Computed values

[B3LYP-D4/C-PCM with 12 explicit outer waters] [Ti(C2H4NO2)(OH)3(H2O)](aq), octahedral, singlet, ligand bound by 1 O on N and 1 carbonyl O, protonated at amide N; ligand, in any protonation state: acetohydroxamate: mean bond length from Ti to the ligand's O on N = 2.033 Å, mean bond length from Ti to the ligand's carbonyl O = 2.145 Å, mean Ti–OH bond distance = 1.853 Å, average Ti–O distance to the coordinated water molecules = 2.200 Å, H-bond count with outer waters (solute as donor) = 6, total number of HBs accepted from the outer solvating waters = 5